DFT results

r²SCAN gives La2In3Ge3 (Pmmm) a reflectivity at 450 nm of 65 %, a reflectivity at 550 nm of 71 %, a reflectivity at 633 nm of 72 % and a reflectivity at 650 nm of 73 %.

r²SCAN predicts that HoNiP (P63/mmc) has a holmium 5d density of states at the Fermi energy per eV per holmium atom of 0.63, a nickel 3d density of states at the Fermi energy per eV per nickel atom of 0.35 and a phosphorus 3p density of states at the Fermi energy per eV per phosphorus atom of 0.17.

r2SCAN+rVV10 gives C7H10CuO10 (P-1) a NN H–O separation of 0.97 Å, a NN H–C separation of 1.08 Å, a NN C–O separation of 1.23 Å and a NN Cu–O separation of 1.89 Å.

r2SCAN+SOC predicts that Cu4Hf7S16 (R3m) has a valence-band spin splitting of 0.00 meV and an energy separation of the spin-split conduction bands of 0.00 meV.

r²SCAN predicts that Y4Ru3Rh (Pmmm) has an atomic volume of 20 Å3/atom.

r²SCAN gives RbNpTiO5 (C2/c) a valence-band effective DOS at room temperature of 2.7e+20 cm⁻³, a separation of the two highest valence bands in the VBM spin channel of 0.02 eV and a ΔE to VB top of opposite spin of 1.69 eV.

r2SCAN+rVV10 shifted to the HSE06 gap gives MgSnAsP (I212121) a refractive index along the a axis at 589 nm of 3.51, a refractive index for 589 nm light polarised parallel to the b-axis of 3.48 and a refractive index nc at 589 nm of 3.55.

r²SCAN predicts that BaMg2Al2 (I4/mmm) has a perceptual lightness L* of 78, a CIELAB a* (+ red, − green) of 5, a yellowness (b*) of 4 and a C* (CIELAB color) of 6.

r2SCAN+rVV10 shifted to the HSE06 gap gives C10H12N2NiO6S2 (P-1) an index of refraction at 589 nm along a principal axis tilted 23° from b of 1.66, a principal refractive index at 589 nm (24° from a) of 1.88 and a n at 589 nm along the indicatrix axis 27° from the crystallographic c axis of 2.00.

r²SCAN gives ScHfFeRu (F-43m) a perceptual lightness L* of 75, a CIELAB a* (+ red, − green) of 4, a yellowness (b*) of 0.00 and a C* (CIELAB color) of 4.

r2SCAN+rVV10 predicts that SrHoInBr6 (P-31c) has an effective mass of electrons in the (001) plane of 1.5 m_e and a conduction-band effective mass along c of 0.93 m_e.

r2SCAN shifted to the HSE06 gap predicts that RbNaLi6Si2O8 (C2/m) has an energy at which direct absorption first reaches 1 per micrometre of 7.29 eV, a calculated absorption onset relative to the band gap of 0.66 eV, an energy at which direct absorption first reaches 10 per micrometre of 7.86 eV, a linear absorption coefficient (direct transitions, 589 nm) of 0.00 per μm and an ideal PCE at 0.5 μm absorber thickness (direct transitions only) of 0.0 %.

r²SCAN predicts that CeS2 (Pnma) has a normalized volume derivative of the magnetic moment, (V/M)(dM/dV) of 0.14 and a bulk modulus of 69.5 GPa.

r²SCAN predicts that BaSr2Zn3 (P4/mmm) has a dip position in the reflection spectrum of 530 nm and a reflectivity at the dip of 60 %.

r2SCAN+rVV10 predicts that RbDySnCl6 (P312) has a CBM effective mass of 2.70 m_e.

r²SCAN gives Ca6PdZn5 (Cmmm) a bare Drude plasma energy of 5.36 eV, a smallest eigenvalue of the unscreened plasma frequency tensor of 5.20 eV, a lowest plasmon frequency of 9.80 eV, a localised surface plasmon Q factor (−ε1/ε2) for 633 nm light of 1.0, a solar absorptance αs (opaque) of 29 % and a visible light transmittance of a 10 nm film of 52 %.

r²SCAN gives Y2Co2Te (P63/mmc) a mean imaginary part of the interband dielectric function from 800 to 2500 nm of 12.

r2SCAN+rVV10 gives Y4SiI5 (C2/m) a 400–700 nm absorption cross section per volume of a sphere in water in the small-particle limit of 15 μm²/μm³ and a 700–1350 nm absorption cross section per volume of a sphere in water in the small-particle limit of 9.3 μm²/μm³.

r²SCAN predicts that BaMg4Sn8 (I4/mmm) has a reflectivity at 450 nm of 73 %, a reflectivity at 550 nm of 74 %, a reflectivity at 633 nm of 74 % and a reflectivity at 650 nm of 74 %.

r²SCAN predicts that Mn2CoGa (Imm2) has an electron occupation of the 4p subshell per gallium atom of 2.8 and an EF-referenced center of mass of the occupied Ga 4p partial DOS of -3.80 eV.

r2SCAN+rVV10 gives CsPtS2 (Cmcm) a ΔHf of -0.8 eV per atom.

HSE predicts that LuSeF (Pnma) has a calculated band-gap energy of 4.0 eV.

r2SCAN+rVV10 predicts that AlAsS4 (I-4) has a ΔHf of -0.5 eV per atom.

r2SCAN+rVV10 gives C3H5F5N2Ti (P-1) an avg. Bader charge (Ti) of 2.54 e, an avg. Bader charge (C) of 0.66 e, an avg. Bader charge (N) of -1.34 e, an avg. Bader charge (H) of 0.33 e and an avg. Bader charge (F) of -0.69 e.